Calculated properties

Compound  Case  Theory  Remark  IR intensity per cell with the field normal to the surface [km/mol]
α-cristobalite SiO2(101) surface with 4.9 single silanol groups per nm²  band of the rock of CH3 bonded to C (mixed with the bend of CH bonded to two C and Hf; the higher in wavenumber of 2 such; 3 modes per cell) at the reacting site after the step O-H* + Hf(MeCp)2Me(OMe) → O-Hf(MeCp)2(OMe)* + CH4, 1.6 nm² supercell  r2SCAN+rVV10  not checked against measurements; the product may have lower forms  30